Computed values

Compound; Space group; Functional; Near-Fermi-level density of states (DOS, window half-width ≈ 0.4 eV) [states/eV per atom]; Spin polarization near the Fermi level [%]; Highest spin moment of any atom [μ_B]
Co3Ni8; C2/m, monoclinic; r²SCAN; 0.969; -71.87; 1.991